First-principles data

Rb2O2H2SeCl4 [Cmc2_1], p-type conduction
functional: r²SCAN+SOC
absolute Seebeck coefficient S(T = 900 K) at doping level N = 1e+18 cm⁻³: 748 uV/K
absolute Seebeck coefficient S(T = 900 K) at doping level N = 1e+19 cm⁻³: 549 uV/K
absolute Seebeck coefficient S(T = 900 K) at doping level N = 1e+20 cm⁻³: 351 uV/K
absolute Seebeck coefficient S(T = 900 K) at doping level N = 1e+21 cm⁻³: 156 uV/K

Hf3ZrO8 [P1], holes
functional: r²SCAN+SOC
absolute Seebeck coefficient S(T = 900 K) at doping level N = 1e+18 cm⁻³: 832 uV/K
absolute Seebeck coefficient S(T = 900 K) at doping level N = 1e+19 cm⁻³: 634 uV/K
absolute Seebeck coefficient S(T = 900 K) at doping level N = 1e+20 cm⁻³: 437 uV/K
absolute Seebeck coefficient S(T = 900 K) at doping level N = 1e+21 cm⁻³: 247 uV/K